Calculated properties

* chalcopyrite silver indium ditelluride: AMSET without the carriers' screening of phonons (r2SCAN's bands fitted to HSE06's, with spin-orbit coupling) relative contribution of polar optical phonons to hole scattering in the pure crystal at room temperature 90 %, p-type power factor anisotropy at room temperature (AMSET, best-axis peak over worst-axis value at the same doping) 1.1, p-type PF_max (AMSET, best axis, 300 K) 9.4 μW/(cm K²), σ (p = 10¹⁹ cm⁻³, 300 K, AMSET) 105 S/cm, AMSET-calculated mobility at room temperature for a hole concentration of 10¹⁹ cm⁻³ 66 cm²/Vs